According to DFT (PBEsol), the band of the antisymmetric C-H stretch of CH3 bonded to N (the lower in wavenumber of 2 such; one mode per cell) at the reacting site after the step O-H* + SiMe3(NMe2) → O-SiMe2(NMe2)* + CH4 on OH-terminated amorphous SiO₂ (4.1 OH nm⁻²) (1.5 nm² supercell) (remark: not checked against measurements; one small patch, and a learned potential made the glass; the product may have lower forms) has an infrared intensity (per cell, field normal to the surface) of 2.4 km/mol.
At the rev-vdW-DF2 level, the band of the antisymmetric Al-F stretch of F bonded to two Al (mixed with the skeletal bend at Al bonded to three F and three O; the higher in wavenumber of 2 such; one mode per cell) on fluorinated α-Al2O3(0001), with 15.3 bridging F per nm² (1.4 nm² cell) (remark: not checked against measurements) shows an infrared intensity (per cell, field normal to the surface) of 58 km/mol.
At the r²SCAN+rVV10 level, the band of the antisymmetric deformation of SiH3 bonded to Ge (2 modes per cell) at the reacting site after the step SiH4(g) → SiH3* + H* (at two bonded surface atoms (bare Ge and bare Ge)) on otherwise hydrogen-terminated Ge(110) surface (1.4 nm² supercell) (remark: not checked against measurements; this method's intensities are noisy on Si and Ge, and weak ones by twofold or more; the product may have lower forms) shows an infrared intensity (per cell, field normal to the surface) of 3.2 km/mol.
According to rev-vdW-DF2, the band of the rock of CH3 bonded to C (mixed with the twist of CH2 bonded to C and S; the higher in wavenumber of 2 such; one mode per cell) at the reacting site after the step EtSH → SEt* + H* (EtSH dissociates at a bond to H) on Ru(0001) with no preadsorbed species (1.0 nm² supercell) (remark: not checked against measurements; the product may have lower forms) has an infrared intensity (per cell, field normal to the surface) of 0.0 km/mol.
According to DFT (PBEsol), the band of the antisymmetric C-H stretch of CH3 bonded to C (6 modes per cell) at the reacting site after the step Si-H* + Hf(NEtMe)4 → Si-Hf(NEtMe)3* + HNEtMe on hydrogen-terminated silicon (100)-(2×1) with one hydrogen atom at each end of every dimer (1.2 nm² supercell) (remark: not checked against measurements; the product may have lower forms) has an infrared intensity (per cell, field normal to the surface) of 20 km/mol.
At the DFT (PBEsol) level, the band of the bend of NH bonded to two Si (the higher in wavenumber of 2 such; one mode per cell) at the reacting site before the step N-H* + SiMe2(NMe2)2 → N-SiMe2(NMe2)* + HNMe2 on β-Si₃N₄(0001) with 6.0 NH₂/nm² and 6.0 NH/nm² (1.5 nm² supercell) (remark: not checked against measurements) shows an infrared intensity (per cell, field normal to the surface) of 8.2 km/mol.
According to DFT (PBEsol), the band of the bend of OH bonded to two Hf (the 2nd highest in wavenumber of 5 such; 2 modes per cell) on OH-terminated amorphous HfO₂ (6.7 OH nm⁻²) (1.2 nm² supercell) (remark: not checked against measurements; one small patch, and a learned potential made the glass) has an infrared intensity (per cell, field normal to the surface) of 13 km/mol.
According to rev-vdW-DF2, the band of the rock of CH3 bonded to Si (mixed with the antisymmetric Si-C stretch of CH3 bonded to Si; the 3rd highest in wavenumber of 3 such; 3 modes per cell) at the reacting site after the step Si-H* + SiMe3(NMe2) → Si-SiMe3* + HNMe2 on Si₀.₅Ge₀.₅(100)-(2×1) at 1 ML H coverage (one H on each dimer atom) (1.2 nm² supercell) (remark: not checked against measurements; one random arrangement of the alloy; the product may have lower forms) has an infrared intensity (per cell, field normal to the surface) of 0.5 km/mol.
According to DFT (PBEsol), the band of the N-H stretch of NH bonded to Al and N (one mode per cell) at the reacting site after the step N2H4(g) → N2H3* + H* (at two bonded surface atoms (bare Al and bare N)) on clean AlN(10-10) (1.2 nm² cell) (remark: not checked against measurements; the product may have lower forms; rough, from few k-points) has an infrared intensity (per cell, summed over both in-plane directions) of 1.7 km/mol.
At the DFT (PBEsol) level, the band of the Ti-F stretch of F bonded to Ti (mixed with the motion of the slab's own bonds; one mode per cell) on fluorinated rutile TiO2(110), with 5.2 terminal F and 5.2 bridging F per nm² (1.1 nm² supercell) (remark: not checked against measurements; one of several forms of this termination; rough, from few k-points) shows an infrared intensity (per cell, summed over both in-plane directions) of 19 km/mol.
According to DFT (PBEsol), the band of the antisymmetric Ga-N stretch of NH bonded to three Ga (mixed with the skeletal bend at NH bonded to three Ga; one mode per cell) at the reacting site before the step H* + H* → H2(g) (at two bonded surface atoms (Ga-H and N-H)) on otherwise clean GaN(10-10) (1.3 nm² cell) (remark: not checked against measurements; less sure, as it couples to atoms that were held; rough, from few k-points) has an infrared intensity (per cell, summed over both in-plane directions) of 610 km/mol.
At the DFT (PBEsol) level, the band of the antisymmetric deformation of CH3 bonded to C (6 modes per cell) at the reacting site after the step AsH2C(CH3)3(g) → AsHC(CH3)3* + H* (at two bonded surface atoms (bare Al and bare As)) on clean AlAs(110) (1.4 nm² supercell) (remark: not checked against measurements; the product may have lower forms) shows an infrared intensity (per cell, field normal to the surface) of 5.5 km/mol.